Simulation summary

h-BN, nitrogen-on-boron antisite defect, net spin 0 μB at charge +2 and 1 μB at charge +1 by DD-r2SCAN (remark: such barriers missed their lab check, and real ones can be far lower) → classical hole trapping barrier from configuration-coordinate potential energy curves, defect charge +1 before capture 0.01 eV, nonradiative hole capture barrier in the Marcus approximation, charge state +1 before capture 0.01 eV
HfO$_{2}$ with an interfacial layer of SiO$_{2}$ on Si$_{0.5}$Ge$_{0.5}$(001) strained to match silicon, interstitial H (charge +1; 8.1 Å into the Si0.5Ge0.5 from the Si0.5Ge0.5/SiO2 interface at the channel's lower face; nearest its centre are H at 0.0 Å, Si at 1.6 Å and Ge at 1.7 Å) in a stack by PBEsol on HSE06 geometries (remark: atoms' shifts narrowly missed their lab check; one small model of the interface; the alloy is an ordered stand-in; includes a wider rearrangement of the stack; atoms move off their sites) → initial-state Ge 2p XPS shift produced by the defect at a single atomic site 4.2 Å from its center 0.21 eV
diamond(100)-(2×1), with one H on each dimer atom, etch step (*C)2(*CH)CH + HF(g) → (*C)2CHF + *CH2 (HF breaking the C-C dimer bond), 1.01 nm² cell by HSE06-D3(BJ)//r2SCAN+rVV10 (remark: its k-points omit Γ, so the gap may be too wide) → calculated pre-reaction bandgap of the thin slab with surface states 4.61 eV, pre-reaction highest occupied energy level of the slab with respect to vacuum -5.11 eV, LUMO level of the slab before the etch step (E$_{vac}$ = 0) -0.50 eV, calculated E$_{gap}$ (thin slab, incl. surface states, TS) 3.08 eV, calculated E$_{g}$ of the thin slab with adsorbed products, surface states included 4.68 eV
the reaction Ru(chd)(CO)* → Ru(chd)* + CO* on Ru(10-11), chd: 1,3-cyclohexadiene by harmonic transition-state theory on optB88-vdW//rev-vdW-DF2 (remark: the same calculation in rev-vdW-DF2 missed its lab check on barriers; an adsorbate's ring lies on the surface, and has nearly left its metal; the barrier may be far too high, as the path may not begin at the reactant's lowest pose) → log10 of the forward rate constant in s⁻¹ at 200 °C 8.0, log10 of the forward rate constant in s⁻¹ at 300 °C 9.0, log10 of the forward rate constant in s⁻¹ at 400 °C 9.6, log10 of the reverse rate constant in s⁻¹ at 300 °C, per site at unit coverages 9.0